DFT results

## Al1 Li1 Mg2 Se4 (space group I-4)
DFT (PBEsol) results
calculated VBM–CBM gap: 2.6 eV

## Ni5AsTe2 (space group I4/mmm)
hybrid DFT (HSE06) results
density of electronic states g(E) within roughly 0.2 eV on either side of the Fermi level: 0.412 states/eV per atom